| crystal | symmetry | system | method | remark | result |
|---|---|---|---|---|---|
| Ag2SnSeS2 | Cmc21 | electrons | r²SCAN+SOC | The undoped crystal's own electrons and holes change the coefficient by 10 μV/K or more up to 10¹⁸ per cm³ at 600 K and up to 10¹⁹ at 900 K, and the second set's often at heavier doping and lower temperature too. Those values hang on the gap, and on giving electrons and holes the same relaxation time. r2SCAN usually makes a gap too narrow. HSE06 gives these bands a gap of 1.04 eV | Seebeck coefficient α for a doping density of 1e+18/cm³ at 300 K -210 μV K⁻¹; Seebeck coefficient α for a doping density of 1e+19/cm³ at 300 K -75 μV K⁻¹; Seebeck coefficient α for a doping density of 1e+20/cm³ at 300 K -25 μV K⁻¹ |
| Ba4OCl6 | P6_3mc | - | r²SCAN | signs depend on the cell's orientation | frequency-doubling coefficient d33 0.54 pm/V; frequency-doubling coefficient d31 -0.10 pm/V |
| SmCsS2 | R-3m | - | r²SCAN+rVV10 | 4f levels left out | calculated minimum direct band gap 2.84 eV |
| Ti11Ba2O24 | P1 | - | r²SCAN | - | largest longitudinal component of the piezoelectric stress tensor in any direction 0.70 C/m²; maximum longitudinal piezoelectric coefficient d_33* 7.2 pC/N; max. piezo charge constant d (shear mode) 11.8 pC/N; absolute value of the hydrostatic piezoelectric charge coefficient 2.2 pC/N; maximum longitudinal piezoelectric voltage coefficient g_33* 20.8 mV m/N; maximum thickness-mode electromechanical coupling coefficient k_t² 0.5 % |
| SnIn2CdAs4 | I-42m | T/K = 300 | r²SCAN+rVV10 | - | frequency at 50% cumulative lattice thermal conductivity 31 cm⁻¹; frequency at 90% cumulative lattice thermal conductivity 76 cm⁻¹ |
| MnBa2SbO6 | I4/mmm | - | r²SCAN+U | - | saturation magnetic polarisation J_s 0.35 T |
| Gd2ZnS2O14Te2 | P-1 | - | r²SCAN | - | rms vibrational amplitude of O in the a direction at 298 K 0.117 Å; root-mean-square displacement of oxygen atoms along b at 298 K 0.111 Å; rms displacement of O along c at 298 K 0.106 Å |
| Sr2ZnSbN | P21/m | at 300 K | r²SCAN+rVV10 | - | frequency at 50% cumulative lattice thermal conductivity 50 cm⁻¹; frequency at 90% cumulative lattice thermal conductivity 103 cm⁻¹ |